Simulation summary

Crystal, Space group, System, Method, Result
Ge3Sc5, P63/mcm, +2.4% uniaxial strain parallel to [1-100], r2SCAN+rVV10, density of states within about 0.4 eV of the Fermi energy 0.591 states/eV per atom; elastic strain energy 6.709 meV atom⁻¹; uniaxial tensile stress (negative in compression) 4.439 GPa
O6TaTi2, P-31m, "P-31m ordering, 67% unlike pairs", DFT-r2SCAN, density of states within about 0.4 eV of the Fermi energy 0.429 states/eV per atom; spin polarization near the Fermi level 67.27 %; largest local spin magnetic moment μ_spin 0.411 Bohr magnetons
Ni8Sb2P, C2/m, on the lattice of Ni8As2P, DFT-HSE06, density of states within about 0.4 eV of the Fermi energy 0.310 states/eV per atom
PtS4Ti, P-3m1, -, rev-vdW-DF2, density of states within about 0.4 eV of the Fermi energy 0.247 states/eV per atom